First-principles data

crystal	system	method	remark	result
amorphous InGaO_x (In/Ga = 3/1)	Ga atom (bonded to 5 O at 1.86 to 2.01 Å), defect-free, quenched sample 5	r2SCAN with semicore states	such values missed their lab check; a learned potential made the glass	⁷¹Ga C_Q 8.8 MHz
am-Ga2O3	Ga atom (bonded to 4 O; 3.60 Å from the defect) at interstitial H (charge -1; as H on metal; nearest metals Ga at 1.6 Å, Ga at 2.5 Å, Ga at 3.0 Å, Ga at 3.2 Å and Ga at 3.3 Å)	r2SCAN	such values missed their lab check; a learned potential made the glass; usually not the lowest form at this charge; includes a lasting rearrangement of the glass	⁷¹Ga C_Q 9.1 MHz; electric-field-gradient (EFG) asymmetry η 0.37
amorphous In-Ga oxide (In:Ga = 1:5)	Ga atom (bonded to 5 O; 3.97 Å from the defect) at an O vacancy (charge +2; the missing O was bonded to 1 In and 2 Ga; nearest metals Ga at 2.2 Å, In at 2.3 Å, Ga at 2.7 Å, Ga at 2.9 Å and Ga at 3.3 Å)	HSE06 on r2SCAN geometries	such values missed their lab check; a learned potential made the glass	⁷¹Ga C_Q -8.7 MHz
amorphous 4:1:1 indium-gallium-zinc oxide	Ga atom (bonded to 5 O; 3.61 Å from the defect) at an O vacancy (charge 0; the missing O was bonded to 3 In; nearest metals In at 1.7 Å, In at 2.1 Å, In at 2.5 Å, In at 3.1 Å and In at 3.1 Å)	r2SCAN	such values missed their lab check; a learned potential made the glass; it may ionize in a larger cell	⁷¹Ga C_Q -16.8 MHz; electric-field-gradient (EFG) asymmetry η 0.84
amorphous In-Ga-Zn oxide (In:Ga:Zn = 1:2:1)	Ga atom (bonded to 4 O; 3.32 Å from the defect) at interstitial H (charge +1; as a hydroxyl; nearest metals Ga at 2.4 Å, Zn at 2.6 Å, Ga at 2.7 Å, Ga at 3.3 Å and In at 3.4 Å)	r2SCAN	such values missed their lab check; a learned potential made the glass; the sign means little, as η is near 1	⁷¹Ga C_Q -11.4 MHz; electric-field-gradient (EFG) asymmetry η 0.98
amorphous 2:1:2 indium-gallium-zinc oxide	Ga atom (bonded to 4 O; 3.57 Å from the defect) (the higher in coupling of 2 such) at an O vacancy (charge 0; the missing O was bonded to 2 In and 1 Zn; nearest metals In at 1.7 Å, In at 1.9 Å, Zn at 2.0 Å, Zn at 2.9 Å and Ga at 3.6 Å)	r2SCAN	such values missed their lab check; a learned potential made the glass	⁷¹Ga C_Q 20.6 MHz; electric-field-gradient (EFG) asymmetry η 0.52
amorphous 3:1:1 indium-gallium-zinc oxide	Ga atom (bonded to 6 O; 2.62 Å from the defect) at interstitial H (charge +1; as a hydroxyl; nearest metals Ga at 2.4 Å, In at 2.6 Å, Ga at 2.6 Å, In at 2.9 Å and In at 2.9 Å)	HSE06 on r2SCAN geometries	such values missed their lab check; a learned potential made the glass; the sign means little, as η is near 1	⁷¹Ga C_Q -16.9 MHz
amorphous GaZnO_x (Ga/Zn = 1/1)	Ga atom (bonded to 4 O; 2.82 Å from the defect) at interstitial H (charge -1; as H on metal; nearest metals Zn at 1.7 Å, Ga at 1.8 Å, Zn at 2.6 Å, Ga at 2.7 Å and Zn at 2.7 Å)	r2SCAN	such values missed their lab check; a learned potential made the glass; usually not the lowest form at this charge	⁷¹Ga C_Q -22.3 MHz; electric-field-gradient (EFG) asymmetry η 0.56
amorphous GaZnO_x (Ga/Zn = 2/1)	Ga atom (bonded to 4 O; 1.97 Å from the defect) at an O vacancy with two H 3.4 and 5.8 Å away (charge +2; as one H on metal and a hydroxyl; the missing O was bonded to 2 Ga and 1 Zn; the metals nearest to the vacant site are Ga at 1.7 Å, Ga at 2.0 Å, Zn at 2.2 Å, Ga at 3.3 Å and Zn at 3.4 Å)	LAK on r2SCAN geometries	such values missed their lab check; a learned potential made the glass; includes a lasting rearrangement of the glass	⁷¹Ga C_Q -17.1 MHz
amorphous 10:1:1 indium-gallium-zinc oxide	Ga atom (bonded to 4 O; 3.36 Å from the defect) at interstitial H (charge +1; as a hydroxyl; nearest metals In at 2.8 Å, Zn at 2.8 Å, In at 2.9 Å, Ga at 3.4 Å and In at 3.7 Å)	LAK on r2SCAN geometries	such values missed their lab check; a learned potential made the glass; includes a lasting rearrangement of the glass	⁷¹Ga C_Q 26.1 MHz
a-InGaZnO4 cooled at a rate of 3 × 10¹² K/s	Ga atom (bonded to 5 O; 3.16 Å from the defect) at an O vacancy with one H 3.4 Å away (charge -1; as H on metal; the missing O was bonded to 2 Ga and 2 Zn; the metals nearest to the vacant site are Zn at 1.3 Å, Zn at 1.6 Å, Ga at 2.3 Å, In at 2.8 Å and Ga at 3.2 Å)	HSE06 on r2SCAN geometries	such values missed their lab check; a learned potential made the glass; it may ionize in a larger cell; metals trap two of the electrons, and in HSE06 such forms are almost never as stable as charge +1	⁷¹Ga C_Q -10.5 MHz
amorphous In-Ga-Zn oxide (In:Ga:Zn = 1:3:2)	Ga atom (with a share of the trapped electrons; neighbours O at 1.88, 1.95 and 1.98 Å; nearest metal Ga at 2.52 Å; 1.64 Å from the defect) at an O vacancy holding one H (charge -1; as H on metal; the missing O was bonded to 2 Ga and 1 Zn; nearest metals Ga at 1.5 Å, Ga at 1.6 Å, Zn at 2.0 Å, Ga at 3.5 Å and Zn at 3.5 Å)	r2SCAN	such values missed their lab check; a learned potential made the glass; metals trap two of the electrons, and in HSE06 such forms are almost never as stable as charge +1	⁷¹Ga C_Q -27.3 MHz; electric-field-gradient (EFG) asymmetry η 0.64